{"formula": "Zn6S2Te3Se", "sg": "P1", "case": "at 2 GPa", "xc": "DFT (r2SCAN)", "average electron effective mass [m0]": 0.15}
{"formula": "CaS₄W", "sg": "P2/c", "xc": "DFT (r2SCAN)", "average electron effective mass [m0]": 1.11}
{"formula": "delafossite ScCuO2", "sg": "R-3m", "case": "+1.5% biaxial strain in the (11-20) plane", "xc": "DFT (r2SCAN)", "average electron effective mass [m0]": 0.73}
{"formula": "LiNbPbRu", "sg": "F4̄3m", "xc": "GAM", "average electron effective mass [m0]": 0.51}
{"formula": "CSe₂ (carbon diselenide)", "sg": "P4₂/mnm", "case": "+0.75% shear, axes [110] and [001]", "xc": "rev-vdW-DF2", "average electron effective mass [m0]": 1.24}
{"formula": "LiGaSe2", "sg": "Ibam", "xc": "r2SCAN+D3(BJ)", "average electron effective mass [m0]": 0.42}
{"formula": "Ba₃HfMn₂O₉", "sg": "P3m1", "xc": "TASK", "remark": "doubtful", "average electron effective mass [m0]": 0.67}
{"formula": "AgLuMo₂O₈", "sg": "P3̄m1", "case": "P = 5 GPa", "xc": "DFT-PBEsol", "average electron effective mass [m0]": 1.74}
{"formula": "ZrGe3O8", "sg": "C2/m", "xc": "mBJ", "average electron effective mass [m0]": 0.39}
{"formula": "Ca₂FO₃Sc", "sg": "P4/nmm", "xc": "DFT (r2SCAN)", "average electron effective mass [m0]": 0.51}
{"formula": "Kr (krypton)", "sg": "Im3̄m", "xc": "TASK", "average electron effective mass [m0]": 0.54, "experiment": "Kr (solid, Fm-3m): electron mass = 0.5 m_e (from Wannier series of methyl iodide impurity, impurity absorption spectra)"}
{"formula": "In₂S₃Te₂", "sg": "C2/m", "xc": "PBEsol+D3", "remark": "doubtful: it relaxed to a cell whose proportions differ from the given one's by over 8%", "average electron effective mass [m0]": 0.11}
{"formula": "Ag3HfF7", "sg": "Cm", "xc": "DFT (r2SCAN)", "average electron effective mass [m0]": 0.68}
{"formula": "GeSe2", "sg": "I-42d", "case": "at 8 GPa", "xc": "hybrid DFT (HSE06)", "average electron effective mass [m0]": 0.34}
{"formula": "Bi₂Cu₂O₄Se₂Zr", "sg": "I4/mmm", "xc": "r2SCAN+D3(BJ)", "average electron effective mass [m0]": 0.22}
{"formula": "β-lead(II) oxide", "sg": "Pbcm", "case": "[001] axis strained by +1.6%, remaining dimensions unchanged", "xc": "rev-vdW-DF2", "average electron effective mass [m0]": 0.33}